Simulation summary

At the RPBE ΔSCF on r2SCAN+rVV10 geometries level, a surface Mo atom (bonded to 10 Mo, and to Zn of the adsorbate; level with the adsorbate-free surface's top heavy atom; one of 3 alike) beside intact adsorbed ZnMe2 on adsorbate-free Mo(110) (adsorbed at a surface density of 0.89 × 10¹⁴ per cm²) (remark: its lab check passed, but had no case like this; at best metastable, as a reacted form is lower) shows a Mo 3d5/2 binding energy (referenced to the Fermi level, calibrated to one measured line) of 227.65 eV and a XPS chemical shift of Mo 3d5/2 from the substrate component of -0.24 eV.